According to r2SCAN with HSE06 band edges, substitutional vanadium on the magnesium site in MgSrSi (#62) (in the growth that favours it most) has a formation energy at the VBM for charge state +3 of 2.07 eV, a formation energy at the VBM for charge state +2 of 1.58 eV, a formation energy at the VBM for charge state +1 of 1.26 eV, a formation energy at the VBM for charge state 0 of 1.33 eV, a formation energy at the VBM for charge state -1 of 1.77 eV and a formation energy at the VBM for charge state -2 of 2.47 eV.
According to DFT (r2SCAN), a self-trapped hole in Sr₆ScAlB₆O₁₈ (#148) has a self-trapping energy of 0.92 eV, a level position above the VBM of 2.22 eV and a structural distortion energy ΔE_dist of 1.30 eV.
At the DFT (r2SCAN) level, the (100) surface of NpBe13 (Fm-3c) (ending in Np over 2 Be and, on the other side, ending in 2 Be over 2 Be and 5 Be) shows an averaged surface energy E_surf of 2.32 J/m² and an average isotropic surface stress (positive = tensile) of 1.8 N/m.
At the DD-RSH-CAM level, O vacancy in CaH2P2O7 (C2/c) (site 8f at 0.09 0.24 0.6) (remark: further charges may be stable) shows a (2+/0) CTL above the VBM of 5.17 eV and a (2+/0) CTL below the CBM of 5.52 eV.